Computed values

Task: estimate the r2SCAN+rVV10 on rev-vdW-DF2 geometries result for an ordered monolayer of the carboxylic acid C12H24O3 (R-COOH → RCOO* + ½ H2, R = 11-hydroxyundecyl) on clean Mo(110) single-crystal surface (4.77 molecules per nm², 1 per cell) (remark: this kind of calculation missed its lab check; such changes were mostly too negative; a carboxylate has bent over, and binds through its carbon too).
Answer: work function shift relative to the uncoated surface -0.77 eV

Q: What does optB88-vdW on rev-vdW-DF2 geometries give for an ordered monolayer of the amine C8H19N (R-NH2 → RNH2*, R = octyl) on bare Cu(111) (3.64 molecules per nm², 1 per cell) (remark: this kind of calculation missed its lab check; such changes were mostly too negative; noisy by about 0.05 eV)?
A: The work function shift relative to the uncoated surface is -2.40 eV.

Task: estimate the r2SCAN+rVV10 on rev-vdW-DF2 geometries result for an ordered monolayer of the carboxylic acid C12H24O3 (R-COOH → RCOO* + ½ H2, R = 11-hydroxyundecyl) on clean W(110) single-crystal surface (4.04 molecules per nm², 2 per cell) (remark: this kind of calculation missed its lab check; such changes were mostly too negative).
Answer: work function shift relative to the uncoated surface -2.55 eV

Q: What does rev-vdW-DF2 give for an ordered monolayer of the phosphonic acid C11H26NO3P (R-PO(OH)2 → RPO3H* + H*, R = 11-aminoundecyl, H* on a surface anion) on bare monoclinic HfO2(-111) (2.29 molecules per nm², 1 per cell) (remark: this kind of calculation missed its lab check; such changes were mostly too negative; protons moved, so the layer isn't quite the equation's product)?
A: The ΔWF upon coating (vacuum-level offset, band bending not included) is -1.92 eV.

Q: What does optB88-vdW on rev-vdW-DF2 geometries give for an ordered monolayer of the alkene C14H25F3 (Si-H* + R-CH=CH2 → Si-CH2CH2R*, R = 12,12,12-trifluorododecyl) on (2×1)-reconstructed Si(100) surface with each dimer atom capped by a single H (3.38 molecules per nm², 2 per cell) (remark: this kind of calculation missed its lab check; such changes were mostly too negative)?
A: The ΔWF upon coating (vacuum-level offset, band bending not included) is 0.51 eV.

Q: What does BEEF-vdW on rev-vdW-DF2 geometries give for an ordered monolayer of the alcohol C8H18O (R-OH → RO* + H*, R = octyl, H* on a surface anion) on pristine (111) face of Cu2O (4.84 molecules per nm², 3 per cell) (remark: this kind of calculation missed its lab check; such changes were mostly too negative; a non-stoichiometric surface may be more stable; not every molecule is bonded to the surface; protons moved, so the layer isn't quite the equation's product; includes a rearrangement of the surface)?
A: The ΔWF upon coating (vacuum-level offset, band bending not included) is -1.71 eV.

Task: estimate the optB88-vdW on rev-vdW-DF2 geometries result for an ordered monolayer of the silanetriol C12H25F3O3Si (O-H* + R-Si(OH)3 → O-Si(OH)2R* + H2O, R = 12,12,12-trifluorododecyl) on (0001)-oriented alpha-quartz SiO2 substrate with 9.7 geminal surface hydroxyls per nm² (4.87 molecules per nm², 1 per cell) (remark: this kind of calculation missed its lab check; such changes were mostly too negative; the silanes aren't cross-linked; includes a rearrangement of the surface).
Answer: ΔWF upon coating (vacuum-level offset, band bending not included) 0.38 eV

Q: What does BEEF-vdW on rev-vdW-DF2 geometries give for an ordered monolayer of the carboxylic acid C5H10O2 (R-COOH → RCOO* + ½ H2, R = butyl) on clean Au(111) single-crystal surface (4.58 molecules per nm², 1 per cell) (remark: this kind of calculation missed its lab check; such changes were mostly too negative; without the herringbone reconstruction)?
A: The work function shift relative to the uncoated surface is -0.62 eV.

Task: estimate the rev-vdW-DF2 result for an ordered monolayer of the thiol C6H6S (R-SH → RS* + H*, R = phenyl, H* on a surface anion) on adsorbate-free anatase TiO2(101) (5.17 molecules per nm², 2 per cell) (remark: this kind of calculation missed its lab check; such changes were mostly too negative).
Answer: ΔWF upon coating (vacuum-level offset, band bending not included) -1.01 eV

Task: estimate the rev-vdW-DF2 result for an ordered monolayer of the amine C18H39N (R-NH2 → RNH2*, R = octadecyl) on bare monoclinic ZrO2(-111) (4.51 molecules per nm², 2 per cell) (remark: this kind of calculation missed its lab check; such changes were mostly too negative).
Answer: ΔWF upon coating (vacuum-level offset, band bending not included) -2.45 eV

Q: What does BEEF-vdW on rev-vdW-DF2 geometries give for an ordered monolayer of the phosphonic acid C6H7O3P (R-PO(OH)2 → RPO3* + H2, R = phenyl) on clean Ru(0001) single-crystal surface (3.17 molecules per nm², 1 per cell) (remark: this kind of calculation missed its lab check; such changes were mostly too negative)?
A: The work function shift relative to the uncoated surface is -1.03 eV.

Q: What does r2SCAN+rVV10 on rev-vdW-DF2 geometries give for an ordered monolayer of the thiol C6H5F9S (R-SH → RS* + H*, R = 1H,1H,2H,2H-perfluorohexyl, H* on a surface anion) on bare α-Al2O3(0001) (2.04 molecules per nm², 2 per cell) (remark: this kind of calculation missed its lab check; such changes were mostly too negative)?
A: The ΔWF upon coating (vacuum-level offset, band bending not included) is 0.24 eV.

Q: What does r2SCAN+rVV10 on rev-vdW-DF2 geometries give for an ordered monolayer of the carboxylic acid C9H18O2 (R-COOH → RCOO* + H*, R = octyl, H* on a surface anion) on bare (001)-oriented monoclinic WO3 surface (3.69 molecules per nm², 2 per cell) (remark: this kind of calculation missed its lab check; such changes were mostly too negative; protons moved, so the layer isn't quite the equation's product)?
A: The ΔWF upon coating (vacuum-level offset, band bending not included) is -1.93 eV.

Q: What does optB88-vdW on rev-vdW-DF2 geometries give for an ordered monolayer of the sulfonic acid C12H26O3S (R-SO3H → RSO3* + ½ H2, R = dodecyl) on bare Co(0001) (3.81 molecules per nm², 1 per cell) (remark: this kind of calculation missed its lab check; such changes were mostly too negative; noisy by about 0.05 eV)?
A: The work function shift relative to the uncoated surface is -0.47 eV.

Task: estimate the BEEF-vdW on rev-vdW-DF2 geometries result for an ordered monolayer of the thiol C12H26S (R-SH → RS* + H*, R = dodecyl, H* on a surface anion) on pristine (10-10) face of GaN (3.04 molecules per nm², 1 per cell) (remark: this kind of calculation missed its lab check; such changes were mostly too negative).
Answer: ΔWF upon coating (vacuum-level offset, band bending not included) -0.03 eV

Q: What does rev-vdW-DF2 give for an ordered monolayer of the alkyne C14H26 (R-C≡CH → RCC* + ½ H2, R = dodecyl) on pristine (100) face of TiN (3.74 molecules per nm², 1 per cell) (remark: this kind of calculation missed its lab check; such changes were mostly too negative)?
A: The work function shift relative to the uncoated surface is 0.68 eV.